We ran LDA on Cu4Al2InGaO8 (C2/m) (remark: doubtful: it includes the strain energy of another functional's geometry) and found that its ΔE_mix vs. P2/m Cu2AlGaO4 and P2/m Cu2AlInO4 is 14.86 meV atom⁻¹.